Simulation summary

Calculations on Pt3AgIn2 (space group P4/mmm) with LDA yield a density of states within about 0.2 eV of the Fermi energy of 0.396 states/eV per atom.
With HSE06, we obtain for TaMo2B2 (space group P4/mbm) (+1.6% biaxial strain in the (001) plane) a density of states within about 0.2 eV of the Fermi energy of 0.406 states/eV per atom and a mean biaxial stress (tension positive) of 9.981 GPa.
Calculations on Ni5Al6 (space group Immm) with MS1 yield a spectral reflectance at 589 nm of 41.87 %, a n at 589 nm of 2.554, an extinction coefficient at 589 nm of 2.223, a n at 193 nm of 1.522 and an extinction coefficient at 193 nm of 2.432.
Calculations on CeSeF (space group P63/mmc) (lattice parameters set to CeSF values) with PBEsol yield a magnetization M of 0.31 μB per atom.